Computed values

[r2SCAN meta-GGA] Li2HgSnTe4 (I-42m), substitutional antimony on the tin site, on 1 of 4 sublattice sites: substitutional energy = 1.10 eV